Simulation summary

1. AlFeCa₃Si₃O₁₂ [Ia3̄]: r2SCAN+U shear modulus 98 GPa, Young's modulus 244 GPa